Simulation summary

crystal  symmetry  functional  result
hexagonal RuZn15  P-6m2  DFT (r2SCAN)  DOS(E_F) 0.28 per eV per atom
RaPaO3  Pnma  DFT (r2SCAN)  Pa–O nearest-neighbor distance 2.28 Å; Ra–O nearest-neighbor distance 2.81 Å
Ho4NiB14  P4/mnc  DFT (r2SCAN)  NN B–B separation 1.66 Å; Ni–B nearest-neighbor distance 2.15 Å; Ho–B nearest-neighbor distance 2.65 Å
LaWFe11  Imm2  DFT (r2SCAN)  Drude plasma energy ħΩ_p 2.25 eV; rms band velocity at the Fermi level 2.03 ×10⁵ m/s; product of electrical resistivity ρ and carrier mean free path λ 22.1 ×10⁻¹⁶ Ω m²; minimum plasma energy ħω_p 1.98 eV; maximum plasma frequency 2.51 eV; product of bulk resistivity and mean free path (ρ_0λ) along the optimal axis 18.4 ×10⁻¹⁶ Ω m²
tetragonal CaY2Ag3  P4/mmm  DFT (r2SCAN)  mean atoms-in-molecules (AIM) charge on Ca 1.33 e; mean atoms-in-molecules (AIM) charge on Y 1.60 e; mean atoms-in-molecules (AIM) charge on Ag -1.51 e
monoclinic Ba2Sn2Sb3  C2/m  r2SCAN+rVV10  Drude plasma energy ħΩ_p 2.05 eV; rms band velocity at the Fermi level 5.33 ×10⁵ m/s; product of electrical resistivity ρ and carrier mean free path λ 66.2 ×10⁻¹⁶ Ω m²; minimum plasma energy ħω_p 1.11 eV; maximum plasma frequency 3.10 eV; product of bulk resistivity and mean free path (ρ_0λ) along the optimal axis 30.8 ×10⁻¹⁶ Ω m²
monoclinic RbAgHgSe2  C2/m  r2SCAN+rVV10  ΔE_hull 41 meV per atom; atomization energy per atom 2.62 eV/atom; crystallographic density D_x 6.25 g/cc; ΔE_f with SOC -0.597 eV/atom
orthorhombic CoTeO3  Pnma  r2SCAN+U  average Bader volume of Co 9.6 Å3; average Bader volume of Te 14.6 Å3; average Bader volume of O 12.2 Å3
orthorhombic V2Te2O9  Fdd2  DFT (r2SCAN)  V_zz(V) -1.67 ×10²¹ V/m²; η_Q(V) 0.36; magnitude of e²qQ/h at the V site 2.10 MHz; highest NQR transition frequency for V 0.445 MHz; V_zz(Te) -48.7 ×10²¹ V/m²; η_Q(Te) 0.29
hexagonal Hf6MnSb2  P-62m  DFT (r2SCAN)  formation enthalpy -0.43 eV/atom
hexagonal ScPtSi  P-6m2  DFT (r2SCAN)  CIELAB lightness 75; color coordinate a* 1; CIELAB b* (+ yellow, − blue) -1; CIELAB chroma C* 1
YNiGa2  Cmmm  DFT (r2SCAN)  CIELAB lightness 75; color coordinate a* 2; CIELAB b* (+ yellow, − blue) 11; CIELAB chroma C* 11
tetragonal Li2PbCl4  I-42d  hybrid DFT (HSE06)  computed smallest direct band-gap energy E_g,dir 4.91 eV; bandgap calculated with spin–orbit coupling (SOC) 3.86 eV; computed E_g^dir (with SOC) 4.28 eV
IrPt2  P-3m1  DFT (r2SCAN)  Drude plasma energy ħΩ_p 7.68 eV; rms band velocity at the Fermi level 4.91 ×10⁵ m/s; product of electrical resistivity ρ and carrier mean free path λ 4.55 ×10⁻¹⁶ Ω m²; minimum plasma energy ħω_p 7.29 eV; maximum plasma frequency 7.86 eV; product of bulk resistivity and mean free path (ρ_0λ) along the optimal axis 4.48 ×10⁻¹⁶ Ω m²
orthorhombic K2AgAlAs2  Ibam  DFT (r2SCAN)  r2SCAN band gap without spin-orbit coupling 1.23 eV
monoclinic Li5TaO5  C2/c  DFT (r2SCAN)  electron occupation of the 5d subshell per tantalum atom 2.5; occupied Ta 5d band center relative to the valence band maximum -3.24 eV; electron occupation of the 2p subshell per oxygen atom 5.2; occupied O 2p band center relative to the valence band maximum -1.81 eV
monoclinic K5BaI6  C2/m  r2SCAN+rVV10  Ba 5d partial density of states at the Fermi level per eV per Ba atom 2.93; I 5p partial density of states at the Fermi level per eV per I atom 0.029
tetragonal SrRu2Al2B  P4/mmm  DFT (r2SCAN)  magnitude of e²qQ/h at the Ru site 86.7 MHz; highest NQR transition frequency for Ru 24.5 MHz; V_zz(Al) -0.47 ×10²¹ V/m²; η_Q(Al) 0.00; magnitude of e²qQ/h at the Al site 1.67 MHz; highest NQR transition frequency for Al 0.500 MHz
monoclinic KMnICl2  P21/m  r2SCAN+U+rVV10  formation enthalpy -1.61 eV/atom
triclinic C10H8N2O4S  P-1  r2SCAN+rVV10  H–O nearest-neighbor distance 1.01 Å; H–N nearest-neighbor distance 1.05 Å; C–H nearest-neighbor distance 1.08 Å; C–N nearest-neighbor distance 1.15 Å; NN C–C separation 1.37 Å; O–S nearest-neighbor distance 1.44 Å
rhombohedral Ca2AuSi  R3m  r2SCAN+rVV10  electron occupation of the 5d subshell per gold atom 9.7; band center ε_5d − E_F of occupied Au states -5.59 eV; electron occupation of the 3p subshell per silicon atom 3.9; band center ε_3p − E_F of occupied Si states -2.71 eV
cubic TiPdAgAl  F-43m  DFT (r2SCAN)  average volume per atom 15.6 Å^3/atom
tetragonal YMnGe  P4/nmm  DFT (r2SCAN)  interband ε_2 at 0.5 eV 21; interband ε_2 at 0.75 eV 22; interband ε_2 at 1 eV 26; interband ε_2 at 1.25 eV 21; interband ε_2 at 1.5 eV 16; interband ε_2 at 2 eV 22
C7H16B9N  Cc  r2SCAN+rVV10 shifted to the HSE06 gap  589 nm refractive index for polarization 36° off the c-axis 1.76; refractive index for 589 nm light polarised at an angle of 27° to the a-axis 1.89; refractive index n along [010] at λ = 589 nm 2.05